Calculated properties

[r2SCAN+rVV10] a 4-atom Pd cluster on monolayer 1T-HfS2, lowest heaped or upright form: shortest Pd-Pd distance in the cluster = 2.61 Å, nearest-neighbour distance to surface S = 2.28 Å, Q_Bader of the cluster = 0.09 e, net Hirshfeld spin moment of the cluster = 0.0 Bohr magnetons, adhesion energy of the cluster to the support, without cluster relaxation energy (positive = attractive) = 5.52 eV
[r2SCAN+rVV10] palladium cluster containing 4 atoms, supported on aluminum(111), energetically preferred 3D or upright adsorption geometry: shortest Pd-Pd distance in the cluster = 2.62 Å, nearest-neighbour distance to surface Al = 2.38 Å, net Hirshfeld spin moment of the cluster = 0.0 Bohr magnetons, adhesion energy of the cluster to the support, without cluster relaxation energy (positive = attractive) = 10.23 eV